DFT results

monoclinic intermetallic YScAu₄ (space group C2/m, monoclinic) | WC | calculated band gap 0.00 eV